AlN, substitutional As on the Al site, total magnetic moment 0 μB for q = 0 and 1 μB for q = -1 by r2SCAN meta-GGA (remark: one charge is never the lowest (negative U); the carrier changes its orbital on the way; from an extrapolated curve; such barriers missed their lab check, and real ones can be far lower) -> classical electron capture barrier at charge 0 from the configuration coordinate diagram 0.08 eV
beta-Ga2O3 (C2/m, No. 12), complex formed by substitutional Ca on the Ga site and a Ga monovacancy, Ga sites with 4 O ligands, mean bond length 1.84 Å, and 6 O ligands, mean bond length 2.00 Å, net spin moment 1 μB when the charge is -1 and 0 μB when it is -2 by HSE06 hybrid DFT (remark: one charge is never the lowest (negative U); the carrier changes its orbital on the way; the host also self-traps holes; from an extrapolated curve; such barriers missed their lab check, and real ones can be far lower) -> E_b,p (classical, CC diagram, q = -2 before capture) 0.09 eV
3C-SiC, substitutional Rh on the Si site, total magnetic moment 0 μB for q = +1 and 1 μB for q = 0 by r2SCAN meta-GGA (remark: from an extrapolated curve; such barriers missed their lab check, and real ones can be far lower) -> classical electron capture barrier at charge +1 from the configuration coordinate diagram 0.01 eV
quartz (SiO2) (P3_221, No. 154), complex formed by substitutional F on the O site and an O monovacancy, spin magnetic moments of 1 and 0 μB in charge states 0 and -1, respectively, metastable in charge state 0 by HISS (remark: it has rearranged away from the named sites; one vibration describes it poorly; from an extrapolated curve; such barriers missed their lab check, and real ones can be far lower) -> E_b,p (classical, CC diagram, q = -1 before capture) 1.40 eV
hexagonal La2O3, substitutional N on the O site, total magnetic moment 1 μB for q = +2 and 0 μB for q = +1 by HISS (remark: one charge is never the lowest (negative U); such barriers missed their lab check, and real ones can be far lower) -> classical electron capture barrier at charge +2 from the configuration coordinate diagram 0.90 eV, non-radiative electron-capture barrier by Marcus theory, starting from charge state +2 0.67 eV
bixbyite In2O3, complex formed by H at an interstitial site and the O self-interstitial, spin magnetic moments of 0 and 1 μB in charge states +1 and 0, respectively, metastable in charge state +1 by r2SCAN meta-GGA (remark: one charge is never the lowest (negative U); one vibration describes it poorly; the host also self-traps holes; such barriers missed their lab check, and real ones can be far lower) -> E_b,p (classical, CC diagram, q = 0 before capture) 0.40 eV
ZrHfO4 (Pc, No. 7), complex formed by an O monovacancy and a Zr monovacancy, on the O sublattice with 2 Hf and 1 Zr neighbours, average bond length 2.11 Å, total magnetization 0 μB for q = +2 and 1 μB for q = +1, in a metastable structure at q = +2 by DD-r²SCAN (remark: a lower electronic state was found; one vibration describes it poorly; the carrier changes its orbital on the way; the host also self-traps holes; such barriers missed their lab check, and real ones can be far lower) -> E_b,p (classical, CC diagram, q = +1 before capture) 0.55 eV
Si, complex formed by Sn on a lattice site and Cu at an interstitial site, total magnetic moment 0 μB for q = +1 and 1 μB for q = 0 by r2SCAN meta-GGA (remark: depends on the cell's size; from an extrapolated curve; such barriers missed their lab check, and real ones can be far lower) -> classical electron capture barrier at charge +1 from the configuration coordinate diagram 0.28 eV
α-Al2O3, complex formed by substitutional Y on the Al site and an O monovacancy, spin magnetic moments of 0 and 1 μB in charge states +2 and +1, respectively, metastable in charge state +2 by DD-r²SCAN (remark: such barriers missed their lab check, and real ones can be far lower) -> E_b,p (classical, CC diagram, q = +1 before capture) 1.49 eV, Marcus barrier for hole capture in charge state +1 1.39 eV
monoclinic ZrO2 (P21/c), As on O's site, on the O site with 4 Zr neighbours at a mean 2.21 Å, net spin 0 μB at charge +3 and 1 μB at charge +2, in a metastable form at charge +2 by HISS (remark: it has rearranged away from the named sites; one charge is never the lowest (negative U); from an extrapolated curve; such barriers missed their lab check, and real ones can be far lower) -> classical electron capture barrier at charge +3 from the configuration coordinate diagram 0.01 eV, non-radiative electron-capture barrier by Marcus theory, starting from charge state +3 0.00 eV
anatase TiO2 (I41/amd), Ni on Ti's site, net spin 0 μB at charge 0 and 1 μB at charge -1 by HISS (remark: the same atoms are lower as another defect; from an extrapolated curve; such barriers missed their lab check, and real ones can be far lower) -> classical electron capture barrier at charge 0 from the configuration coordinate diagram 0.96 eV
GaN, complex formed by substitutional Ge on the Ga site and a N monovacancy, spin magnetic moments of 0 and 1 μB in charge states +2 and +1, respectively, metastable in charge state +1 by HISS (remark: the pair isn't bound at some charges; from an extrapolated curve; such barriers missed their lab check, and real ones can be far lower) -> classical electron capture barrier at charge +2 from the configuration coordinate diagram 0.06 eV
monoclinic HfO2 (P2_1/c, No. 14), complex formed by an O monovacancy and H at an interstitial site, O sublattice position coordinated by 3 Hf atoms, mean separation 2.08 Å, total spin magnetization 1 μB (charge state +2), 0 μB (charge state +1), metastable state of the +1 defect by HSE06 hybrid DFT (remark: one charge is never the lowest (negative U); the pair isn't bound at some charges; such barriers missed their lab check, and real ones can be far lower) -> classical electron capture barrier at charge +2 from the configuration coordinate diagram 0.16 eV, non-radiative electron-capture barrier by Marcus theory, starting from charge state +2 0.11 eV